an unsaturated Ge bond with Ge_2Si back-bonds near the SiO2/Si0.25Ge0.75(001) interface, Si0.25Ge0.75 being strain-free (0.5 Å into the Si0.25Ge0.75 from interface 2, total charge 0, reaction: Ge• + HCl → Ge-Cl + H) was studied in HSE06 (remark: one path at one site in one model; an end point may not be fully relaxed; not checked against measurements), where its E(separated products) − E(separated reactants) equals 1.28 eV. Within r2SCAN+rVV10, a Ge dangling bond (backed by three Si) near the interface of SiO2 on relaxed Si0.75Ge0.25(001) (0.5 Å into the Si0.75Ge0.25 from interface 2, total charge 0, reaction: Ge• + HF → Ge-F + H) (remark: one path at one site in one model; not checked against measurements) is found to have an E(separated products) − E(separated reactants) of 1.01 eV. Within r2SCAN+rVV10, near-interface Si dangling bond (back bonds: 2 Si, 1 O) in HfO2 on Si(001) (0.6 Å into the Si from interface 2, the lower (001) face of Si against HfO2, total charge 0, reaction: Si• + H2 → Si-H + H) (remark: one path at one site in one model; the same calculation in HSE06 missed its lab check) is found to have an E(separated products) − E(separated reactants) of 1.03 eV.